Within DFT (r2SCAN), AuNiBa4 (No. 15) is found to have a quadrupole coupling size (Au) of 92.9 MHz and a highest NQR line (Au) of 47.9 MHz.
AlZnAuPd (No. 99) was studied in DFT (r2SCAN), where its quadrupole coupling size (Au) equals 68.7 MHz and its highest NQR line (Au) equals 34.3 MHz.
Al10Os2Lu (No. 63) was studied in DFT (r2SCAN), where its quadrupole coupling size (Os) equals 103 MHz and its highest NQR line (Os) equals 55.7 MHz.
Within DFT (r2SCAN), β-pyrochlore Os2RbO6 is found to have a quadrupole coupling size (Os) of 177 MHz and a highest NQR line (Os) of 89.7 MHz.
Within DFT (r2SCAN), Al2IrLa (No. 63) is found to have a quadrupole coupling size (Ir) of 537 MHz and a highest NQR line (Ir) of 271 MHz.
Within DFT (r2SCAN), LaAuGa5 (P4/mmm) is found to have a quadrupole coupling size (Au) of 23.0 MHz and a highest NQR line (Au) of 11.5 MHz.
Within r2SCAN+rVV10, AuK2Rb3Sb2 (No. 166) is found to have a quadrupole coupling size (Au) of 688 MHz and a highest NQR line (Au) of 344 MHz.
Within DFT (r2SCAN), LaAu2As2 (I4/mmm) is found to have a quadrupole coupling size (Au) of 60.6 MHz and a highest NQR line (Au) of 30.3 MHz.
Ga2AuCuSe4 (No. 121) was studied in DFT (r2SCAN), where its quadrupole coupling size (Au) equals 60.8 MHz and its highest NQR line (Au) equals 30.4 MHz.
Within DFT (r2SCAN), ThIr2Zn2 (P4/mmm) is found to have a quadrupole coupling size (Ir) of 544 MHz and a highest NQR line (Ir) of 272 MHz.
Within r2SCAN+rVV10, Cs2HgTe2 (I4/mmm) is found to have a quadrupole coupling size (Hg) of 637 MHz and a highest NQR line (Hg) of 318 MHz.
Within r2SCAN+rVV10, AuKTe3 (No. 15) is found to have a quadrupole coupling size (Au) of 576 MHz and a highest NQR line (Au) of 288 MHz.
Within DFT (r2SCAN), IrTaB3 (No. 63) is found to have a quadrupole coupling size (Ir) of 210 MHz and a highest NQR line (Ir) of 114 MHz.
Within DFT (r2SCAN), ScTi3Ir4 (P4/mmm) is found to have a quadrupole coupling size (Ir) of 120 MHz and a highest NQR line (Ir) of 66.1 MHz.
IrV3Ta2 (No. 194) was studied in DFT (r2SCAN), where its quadrupole coupling size (Ir) equals 287 MHz and its highest NQR line (Ir) equals 143 MHz.
C16H16HgN2O8S2 (P-1) was studied in r2SCAN+rVV10, where its quadrupole coupling size (Hg) equals 410 MHz and its highest NQR line (Hg) equals 216 MHz.